Calculated properties

With PET-OMAD-S (machine-learned potential), we obtain for BeCd₃Te₄ [Cm] a formation energy per atom of -0.34 eV atom⁻¹.

Calculations on Ca₂MgPd₂ [Immm] with PBEsol yield a formation energy per atom of -0.63 eV atom⁻¹.